Calculated properties

Formula  Space group  Method  Cohesive energy E_coh from diffusion quantum Monte Carlo [eV/atom]  measured
BaAl2S4  Cccm  diffusion Monte Carlo on cohesion (with LDA's fixed nodes)  4.75  -
NaSc2O2N  P-3m1  diffusion Monte Carlo on cohesion (with LDA's fixed nodes)  6.04  -
1T-Sc2CCl2  P-3m1  diffusion Monte Carlo on cohesion (with LDA's fixed nodes)  5.28  -
Ca3AsN  Pnma  diffusion Monte Carlo on cohesion (with LDA's fixed nodes)  3.83  -
zinc-blende beryllium selenide  F-43m  diffusion Monte Carlo on cohesion (with LDA's fixed nodes)  3.97  cohesive energy = 725 kJ/mol (heats of formation)
ordered CsBr0.5Cl0.5  R-3m  diffusion Monte Carlo on cohesion (with LDA's fixed nodes)  3.28  -
beta-Ca3Al2N4  -  diffusion Monte Carlo on cohesion (with LDA's fixed nodes)  4.85  -
Li6SiS4I2  P1  diffusion Monte Carlo on cohesion (with LDA's fixed nodes)  3.60  -
B3 beryllium telluride  -  diffusion Monte Carlo on cohesion (with LDA's fixed nodes)  3.41  cohesive energy = 661 kJ/mol (heats of formation)
bromine pentafluoride  Pnma  diffusion Monte Carlo on cohesion (with LDA's fixed nodes)  1.77  -
BeSiN2  Pmc21  diffusion Monte Carlo on cohesion (with LDA's fixed nodes)  5.87  -
O3-NaScO2  -  diffusion Monte Carlo on cohesion (with LDA's fixed nodes)  5.74  -
sulfuric acid  C2/c  diffusion Monte Carlo on cohesion (with LDA's fixed nodes)  3.84  -
monoclinic arsenic selenide  P21/c  diffusion Monte Carlo on cohesion (with LDA's fixed nodes)  2.82  As2Se3 (phase not stated): cohesive energy = 2.93 eV per atom (heats of formation)
boron carbide  Cm  diffusion Monte Carlo on cohesion (with LDA's fixed nodes)  6.48  B4C (R-3m): cohesive energy = 3020 kJ/mol, or 6.26 eV per atom